transition-state theory on HSE06-D3(BJ)//r²SCAN+rVV10 with a CCSD(T) cluster correction predicts that the reaction O-H* + AlMe3 → O-AlMe2* + CH4 (first ligand exchange) on α-cristobalite SiO2(101) with 2.4 –OSiMe3 and 2.4 OH per square nanometre (1.63 nm² cell) (remark: r2SCAN+rVV10 missed its lab check on barriers) has a log10 of the reaction rate per free site (s⁻¹) from the gas phase at 1 Torr and 100 °C of 2.9, a log10 of the reaction rate per free site (s⁻¹) from the gas phase at 1 Torr and 200 °C of 2.0, a log10 of the reaction rate per free site (s⁻¹) from the gas phase at 1 Torr and 300 °C of 1.4, a log10 of the reaction rate per free site (s⁻¹) from the gas phase at 1 Torr and 400 °C of 1.0, a log10 of the first-order rate constant in s⁻¹ for barrier crossing from the adsorbed state at 100 °C of 3.7 and a log10 of the first-order rate constant in s⁻¹ for barrier crossing from the adsorbed state at 200 °C of 5.3.